Computed values

substrate-free ZrO2 film 5 cation layers thick, cut parallel to the (110) plane of the tetragonal P42/nmc crystal, indexed on a 3.6 × 3.6 × 5.2 Å cell, bare, held to its symmetry / one-shot HSE06 on r2SCAN+rVV10 orbitals and geometries (remark: not checked against measurements) / ΔE_bulk of the parent phase relative to the m-phase (P21/c): 96.6 meV per cation
freestanding HfO2 membrane with (011) faces and 8 cation layers, derived from the polar oIII polymorph (Pca2_1), polar axis c, with 1 × (O replaced by 2 F) on each face per 37 Å² cell / LDA on r2SCAN+rVV10 geometries (remark: not checked against measurements) / ΔE_bulk of the parent phase relative to the m-phase (P21/c): 48.6 meV per cation
substrate-free Hf0.5Zr0.5O2 film 6 cation layers thick, cut parallel to the (110) plane of the tetragonal P42/nmc crystal, indexed on a 3.6 × 3.6 × 5.2 Å cell, Hf and Zr in alternate planes, with 1 HCl taken up on each face per 26 Å² cell / one-shot HSE06 on r2SCAN+rVV10 orbitals and geometries (remark: not checked against measurements) / ΔE_bulk of the parent phase relative to the m-phase (P21/c): 125.9 meV per cation